| Compound | Space group | Theory | Remark | Mixing enthalpy with respect to C2/m InAlS3 and C2/m InAlTe3 [meV/atom] |
|---|---|---|---|---|
| InAlTeS2 | Cm, no. 8 | r2SCAN+D3(BJ) | doubtful: the cell and its end members may not have kept one structure | 58.63 |